[DFT-PBEsol] CsK3F4 (Pm-3m): energy of mixing from CsF and KF in the Fm-3m structure = 45.89 meV/atom